Calculated properties

Within r2SCAN+rVV10, MgSc2HfTe6 (Fdd2, orthorhombic) is found to have a calculated band-gap energy of 0.4 eV.
Within DFT (r2SCAN), CsZr3Ta6N12 (P-31m, trigonal) is found to have a calculated band-gap energy of 0.0 eV.
Within hybrid DFT (HSE06), Na2Sr2(O2)3 (I2_13, cubic) is found to have a calculated band-gap energy of 5.1 eV.
Within hybrid DFT (HSE06), MgVO2 (P2/c, monoclinic) is found to have a calculated band-gap energy of 3.2 eV.
Within DFT (r2SCAN), In2Zr8N9 (P-6m2, hexagonal) is found to have a calculated band-gap energy of 0.0 eV.
Cu2NbSi (Cmcm, orthorhombic) was studied in DFT (LDA), where its calculated band-gap energy equals 0.0 eV.
Within hybrid DFT (HSE06), trirutile iron(III) tellurate is found to have a calculated band-gap energy of 3.3 eV.
Within r2SCAN+rVV10, NaLi2Ti4Nb4Ga9 (P4/nmm, tetragonal) is found to have a calculated band-gap energy of 0.0 eV.
Within hybrid DFT (HSE06), GaMoO4 (C2/m, monoclinic) is found to have a calculated band-gap energy of 2.5 eV.
BiTi6S13Cl (P1) was studied in HSE06+D3, where its calculated band-gap energy equals 1.2 eV.
Within HSE06+D3, HgGaGeI (Pmma, orthorhombic) is found to have a calculated band-gap energy of 1.1 eV.
Hf3Sn7O20 (Cmmm) was studied in hybrid DFT (HSE06), where its calculated band-gap energy equals 3.4 eV.
Within hybrid DFT (HSE06), SrPdO3 (P63cm) is found to have a calculated band-gap energy of 3.2 eV.
Ta3Ru8Al7 (Cmmm) was studied in DFT (r2SCAN), where its calculated band-gap energy equals 0.5 eV.
GeSi2 (C222_1, orthorhombic) was studied in r2SCAN+rVV10, where its calculated band-gap energy equals 1.6 eV.
Sr4SiTeSe (I2_12_12_1, orthorhombic) was studied in G0W0 with spin-orbit coupling, where its calculated band-gap energy equals 1.6 eV.
Within DFT (r2SCAN), Nb3Cu2Tl2 (P2/m, monoclinic) is found to have a calculated band-gap energy of 0.0 eV.
LiCu3ZnSi2S7 (Cc, monoclinic) was studied in hybrid DFT (HSE06), where its calculated band-gap energy equals 1.7 eV.
Ca2Nb2O7 (P21) was studied in hybrid DFT (HSE06), where its calculated band-gap energy equals 4.6 eV. Experimentally, Ca2Nb2O7 (phase not stated) has a band gap of 4.3 eV (powder).
Within hybrid DFT (HSE06), Th3TeO8 (Cm, monoclinic) is found to have a calculated band-gap energy of 4.4 eV.
Within G0W0 with spin-orbit coupling, calcium gallogermanate (P321, trigonal) is found to have a calculated band-gap energy of 5.5 eV.
Within DFT (r2SCAN), BiAs3O6 (P-1) is found to have a calculated band-gap energy of 3.3 eV.
Within hybrid DFT (HSE06), Sr7HgO8 (Fm-3m, cubic) is found to have a calculated band-gap energy of 2.7 eV.
Within hybrid DFT (HSE06), Mn11CrSe12 (C2/m, monoclinic) is found to have a calculated band-gap energy of 1.8 eV.